InPaO4 (C2/c, #15), ion: O, by: vacancy, directions: 3; r²SCAN (on a learned potential's structures, which DFT didn't relax again where its forces were small, with any size correction from that potential's own relaxations) (remark: here with no correction for the supercell's size); E_m (O vacancy, 3D) 0.58 eV
Sr2HfTiO6 (P21/c, #14); r²SCAN; formation energy per atom -3.6 eV atom⁻¹
MnB13C (Ima2, #46); r²SCAN; ρ_calc 3.07 g/cm^3; formation energy ΔE_cp relative to the most competing phases 80 meV/atom; cohesive energy E_c 6.13 eV atom⁻¹
HgZn6O7 (P63, #173); HSE06; calculated smallest direct gap 1.71 eV; ρ_calc 6.64 g/cm^3; formation energy ΔE_cp relative to the most competing phases 35 meV/atom